DFT results

## hexagonal La2O3 (P-3m1), Fe on La's site, charge +2, spin 7/2, about Cs symmetry, nucleus: O with 5 La at 2.64 to 2.78 Å and 3 O at 2.66 to 3.02 Å, 3.28 Å from the atom with the most spin, mean of 2 alike
HSE06 results
oxygen-17 hyperfine interaction tensor eigenvalue closest to zero: 10.6 MHz
intermediate-magnitude principal value of the ¹⁷O hyperfine tensor: 10.8 MHz
¹⁷O A-tensor eigenvalue of largest magnitude: -41.1 MHz
core-polarization contribution to the ¹⁷O isotropic hyperfine coupling constant: 14.9 MHz

## acid hydrolysis of the Si–N bond in the silicon nitride cluster model Si(NH2)3-NH2 by H3O⁺ in aqueous solution, 1 explicit waters beyond the reactants, c(etchant) = 1 mol/L, associative
r²SCAN-D4/SMD//B3LYP-D4 results
remark: this method missed its lab check; with so few waters the separated reactants lie too high, so the etchant seems too reactive
ΔG of the reactant complex vs. separated reactants (25 °C): -51.9 kJ mol⁻¹
free energy of the Si–O bond-forming transition state TS1 relative to the isolated reactants at 25 °C: -24.4 kJ mol⁻¹
ΔG of the first intermediate (adduct) vs. separated reactants at 25 °C: -33.0 kJ mol⁻¹
Gibbs free energy of TS2 (2 H transfers) relative to the separated reactants at 25 °C: -34.5 kJ mol⁻¹
ΔG(IM2) relative to isolated reactants (adduct, T = 25 °C): -115.0 kJ mol⁻¹
relative Gibbs energy of TS3 (Si-N scission, 25 °C, separated reactants = 0): -79.2 kJ mol⁻¹

## rutile TiO2, technetium on the titanium site, charge 0, spin 3/2, about D2h symmetry, nucleus: Ti with 6 O at 1.92 to 1.99 Å, 3.57 Å from the atom with the most spin, mean of 4 alike
HSE06 results
N↑ − N↓ in the atom's Voronoi cell: 0.015 electrons
s contribution to the site's PAW-sphere spin magnetisation: 0.001 electrons
PAW-sphere p spin population of the atom: 0.001 electrons
d-orbital spin population in the atom's PAW sphere: 0.015 electrons

## Ni monomer at a close-packed step on Au(100)
PBEsol results
remark: the same calculation in r2SCAN+rVV10 missed its lab check on metal adatoms
step-foot adsorption energy, E_ads = E(slab+atom) − E(slab) − E(atom): -4.375 eV

## aqueous dissociation ([Bi(C6H5O2)(H2O)7]^2+ = [Bi(C6H4O2)(H2O)3]^+ + 4 H2O + H^+), ligand, in any protonation state: catecholate
r²SCAN-D4/SMD//B3LYP-D4 with 12 explicit outer waters results
remark: the same calculation in ωB97M-V/SMD missed its lab check; the method's mean absolute error on like measurements is 2.6 log units
−log₁₀ Ka (T = 25 °C): -4.6

## cubic Pt (Fm-3m, No. 225), N interstitial at the (1/2)⟨110⟩ dislocation of 60° character, b = 1/2⟨110⟩, ξ ∥ ⟨110⟩, (111) glide plane, defect repeated periodically every 8.3 Å along the line
RPBE on PBEsol geometries results
remark: the same calculation in r2SCAN missed its lab check in other metals
binding energy to the dislocation (positive = attractive): 0.72 eV

## single In adatom on bare C54-TiSi2(001), adsorption only, no surface reaction
PBEsol results
remark: the same calculation in r2SCAN+rVV10 missed its lab check; rests on an intact structure that is metastable against reacting with the surface; the thin slab distorts; the surface is metastable, as it has a lower form
−E_ads, relative to the free atom (positive for stable adsorption): 2.63 eV

## transition state of the gas-phase oxidative addition Ir(hfac)(CO)2 + SiH2Cl2 → Ir(SiH2Cl)(hfac)Cl(CO)2, singlet path; hfac: hexafluoroacetylacetonate
ωB97X-D3(BJ) results
breaking silicon–chlorine bond distance: 2.22 Å
order of the breaking silicon-chlorine bond from Mayer analysis: 0.83
length of the developing iridium–silicon bond: 2.59 Å
MBO of the forming Ir–Si bond: 0.50
length of the developing iridium–chlorine bond: 2.51 Å
MBO of the forming Ir–Cl bond: 0.36

## zinc-blende AlAs, silicon on the aluminum site neighboring an aluminum vacancy, most stable configuration of each charge state
HSE06 results
remark: not checked against measurements
minimum principal component of the elastic dipole tensor, charge state -1, Fermi level at the valence band maximum (positive for expansion): -11.1 eV
middle principal elastic dipole moment at charge -1, Fermi level at VBM (sign convention: positive expands the crystal): -5.6 eV
largest principal elastic dipole component, q = -1, Fermi level referenced to and set at the VBM (positive sign for lattice dilation): -4.5 eV

## Si(100)-(2×1), with one H on each dimer atom, band of the skeletal bend at CH bonded to two C and Si (mixed with the skeletal bend at CH bonded to two C; the higher in wavenumber of 2 such; one mode per cell) at the reacting site after the step Si-H* + CoCp2 → Si-C5H5* + CoH(C5H5), 1.2 nm² cell
rev-vdW-DF2 results
remark: not checked against measurements; the product may have lower forms
absolute IR intensity A per cell (E-field perpendicular to the surface): 0.1 km/mol

## gas-phase proton-transfer reaction ReCl5 + HI → ReCl4I + HCl
ωB97X-D3(BJ) results
new Re–I bond length in the first product: 2.51 Å
MBO(Re–I) for the new bond in the first product: 1.30
Hirshfeld atomic charge of rhenium in product 1: 0.39 e
length of the new hydrogen–chlorine bond in the second reaction product: 1.28 Å
H–Cl Mayer bond order in the second product (new bond): 0.99

## Sn–O bond cleavage by F⁻ in the tin silicate cluster model Sn(OH)3-OSi(OH)3 in aqueous solution, 3 added explicit waters, c(etchant) = 1 mol/L, via initial addition of the new group to the metal
ωB97M-V/SMD//B3LYP-D4 results
remark: this method missed its lab check; the metal has fewer neighbors than in many solids, so may react far more easily than its film; the metal may hold too few waters; ωB97M-V's barriers on metals are below measured ones; forms with a further bridge, which can be much lower, were left out
ΔG‡ at 25 °C (maximum rise in G from the reactants or any prior minimum): 42.9 kJ mol⁻¹
log10 of the Eyring rate constant per bond (s⁻¹) at 25 °C and 1 M etchant: 5.3